{"formula": "PbSi2O5", "sg": "P21/c", "xc": "DFT-HSE06", "computed smallest valence-to-conduction band separation at the same k-point [eV]": 5.33, "computed energy gap including spin-orbit interaction [eV]": 4.79, "crystallographic density D_x [g/cc]": 4.37, "energy above the convex hull of competing phases [meV per atom]": 14}